Task: estimate the r²SCAN result for terbium oxyselenide (P-3m1).
Answer: formation energy per atom -3.4 eV/atom

Task: estimate the r²SCAN result for monoclinic gadolinium tungstate.
Answer: average volume per atom 14 A^3/atom

Task: estimate the r²SCAN result for tetragonal Sr2CoOsO6.
Answer: transparency bandwidth above the lowest plasmon energy 0.00 eV, C* (CIE L*C*h) 16, lightness in CIE L*a*b* colour space 48, CIELAB a* 16, CIELAB b* 1 and lowest principal plasma energy 0.89 eV

Task: estimate the optB86b-vdW result for PbCl2-type barium chloride.
Answer: wavenumber of the most intense Raman band in the region above 50 cm⁻¹ 186 cm-1 and maximum zone-center phonon frequency without the nonanalytic correction 207 cm-1

Task: estimate the r²SCAN result for Sr4In3 intermetallic (C2/c).
Answer: formation energy per atom -0.5 eV/atom

Q: What does r²SCAN give for BeZnSi2P4 (I-42m)?
A: The elastic shear modulus is 68 GPa and the Young's modulus E is 166 GPa.

Q: What does Meep, on r2SCAN with the gap of HSE06 give for Cu2HgO4 (P21/c)?
A: The extinction ratio of the wire-grid polariser at a wavelength of 365 nm is 16.8 dB and the wire-grid polarizer transmittance at 365 nm is 69 %.

Task: estimate the r²SCAN result for the (001) surface of Ca3Ag6In5 intermetallic (Immm).
Answer: E_surf 0.8 J/m2

Task: estimate the Slack's formula on r2SCAN's elastic constants result for the rubidium hafnium oxide Rb2HfO3 (Pnma).
Answer: lattice thermal conductivity at 300 K from the Slack model 0.8 W m-1 K-1

Q: What does r²SCAN give for MnV2TeO7 (P-1)?
A: The largest site-resolved magnetic moment is 3.97 Bohr magnetons, the saturation magnetization is 0.57 T and the E(lowest non-FM order) − E(FM) is 1 meV per magnetic atom.

Q: What does r²SCAN give for Co3Zn5 intermetallic (P4/mmm)?
A: The largest site-resolved magnetic moment is 1.72 Bohr magnetons, the saturation magnetization is 0.54 T, the magnitude of the spin polarization at the Fermi level is 5 % and the E(lowest non-FM order) − E(FM) is 23 meV per magnetic atom.

Q: What does GGA-PBEsol give for Sc6SbSe4 (130) (Cmcm)?
A: The electron work function is 3.3 eV.